Simulation summary

Crystal & Space group & System & Theory & Remark & Result \\
\hline
FeYBa$_{2}$O$_{5}$ & P2$_{1}$/c & - & r2SCAN+U & - & rms displacement at 298 K (Ba, a) 0.089 Å; rms displacement at 298 K (Ba, b) 0.106 Å; rms displacement at 298 K (Ba, c) 0.099 Å; rms displacement at 298 K (Y, a) 0.083 Å; rms displacement at 298 K (Y, b) 0.066 Å; rms displacement at 298 K (Y, c) 0.075 Å \\
Zr$_{3}$Rb$_{2}$OF$_{12}$ & R$\bar{3}$m & - & r2SCAN meta-GGA & - & rms displacement at 298 K (Rb, c) 0.150 Å; rms displacement at 298 K (Rb, perpendicular to c) 0.136 Å; rms displacement at 298 K (Zr, c) 0.079 Å; rms displacement at 298 K (Zr, perpendicular to c) 0.066 Å; rms displacement at 298 K (O, c) 0.103 Å; rms displacement at 298 K (O, perpendicular to c) 0.069 Å \\
CaCd2Sb2 & P-3m1 & electrons & r2SCAN + SOC & The undoped crystal's own electrons and holes change the coefficient by 10 μV/K or more up to 10¹⁸ per cm³ at 600 K and up to 10¹⁹ at 900 K, and the second set's often at heavier doping and lower temperature too. Those values hang on the gap, and on giving electrons and holes the same relaxation time. r2SCAN usually makes a gap too narrow. HSE06 gives these bands a gap of 0.56 eV & Seebeck coefficient at 300 K (doping 1e+18 per cm³) -380 μV/K; Seebeck coefficient at 300 K (doping 1e+19 per cm³) -205 μV/K; Seebeck coefficient at 300 K (doping 1e+20 per cm³) -104 μV/K; Seebeck coefficient at 300 K (doping 1e+21 per cm³) -30 μV/K \\
YPSe4 & P-1 & holes & HSE06 + SOC & - & Seebeck coefficient at 300 K (doping 1e+18 per cm³) 628 μV/K; Seebeck coefficient at 300 K (doping 1e+19 per cm³) 431 μV/K; Seebeck coefficient at 300 K (doping 1e+20 per cm³) 238 μV/K; Seebeck coefficient at 300 K (doping 1e+21 per cm³) 66 μV/K \\
Gd2GeO5 & P21/c & at 600 K & r2SCAN meta-GGA & - & lattice thermal conductivity (a) 1.2 W/(m K); lattice thermal conductivity (b) 1.5 W/(m K); lattice thermal conductivity (c) 1.5 W/(m K) \\
Nb$_{5}$Te$_{4}$ & I4/m & - & r2SCAN meta-GGA & - & percent change of axes for 1 percent of volume (a) 0.21; percent change of axes for 1 percent of volume (c) 0.58 \\
InCuSiS$_{4}$ & I$\bar{4}$ & - & r2SCAN meta-GGA & signs depend on the cell's orientation & piezoelectric stress coefficient (e14) 0.15 C/m²; piezoelectric stress coefficient (e15) 0.08 C/m²; piezoelectric stress coefficient (e31) 0.15 C/m²; piezoelectric stress coefficient (e36) 0.31 C/m² \\
Nb$_{2}$Co$_{4}$O$_{9}$ & P$\bar{3}$c1 & at 600 K & r2SCAN+U & - & frequency below which heat is carried (50%) 69 cm-1; frequency below which heat is carried (90%) 189 cm-1 \\
RhSbP & P2$_{1}$/c & - & HSE06 + SOC & - & undoped Seebeck coefficient (600 K) 252 μV/K; undoped Seebeck coefficient (900 K) 182 μV/K \\
InTe & R$\bar{3}$m & conduction-band electrons & r2SCAN + SOC & The undoped crystal's own electrons and holes change the coefficient by 10 μV/K or more up to 10¹⁸ per cm³ at 600 K and up to 10¹⁹ at 900 K, and the second set's often at heavier doping and lower temperature too. Those values hang on the gap, and on giving electrons and holes the same relaxation time. r2SCAN usually makes a gap too narrow. HSE06 gives these bands a gap of 0.84 eV & Seebeck coefficient at 900 K (doping 1e+18 per cm³) -197 μV/K; Seebeck coefficient at 900 K (doping 1e+19 per cm³) -363 μV/K; Seebeck coefficient at 900 K (doping 1e+20 per cm³) -195 μV/K; Seebeck coefficient at 900 K (doping 1e+21 per cm³) -63 μV/K \\
WTeSe & P$\bar{6}$m2 & - & r2SCAN and r2SCAN+rVV10 & - & electronic permittivity 13.5; ionic permittivity 0.45; refractive index 3.68; birefringence 1.367; reflectance below the gap 0.328; electronic polarisability 13.3 Å³ per formula unit \\
Lu$_{2}$SrO$_{4}$ & Cmcm & at 600 K & r2SCAN meta-GGA & - & lattice thermal conductivity 4.2 W/(m K); isotopically pure lattice thermal conductivity 4.2 W/(m K); lattice thermal conductivity in 100 nm grains 3.4 W/(m K); lattice thermal diffusivity 1.5 mm²/s; isochoric heat capacity 2.80 MJ/(m³ K); heat capacity weighted anharmonic linewidth percent of frequency 4.4 \\